DFT results

We ran HSE06 on N on O's site in hexagonal La2O3 (space group P-3m1) (charge 0, spin 1/2, on the O site with 6 La at a mean 2.73 Å, about D3d symmetry, nucleus: La with 6 O at 2.35 to 2.73 Å and 1 N at 2.76 Å, 2.76 Å from the atom with the most spin, mean of 6 alike) (remark: the isotropic part lacks core polarization) and found that its ¹³⁹La isotropic hyperfine coupling constant is 4.44 MHz and its b(¹³⁹La) (A∥ = a_iso + 2b) is 9.59 MHz.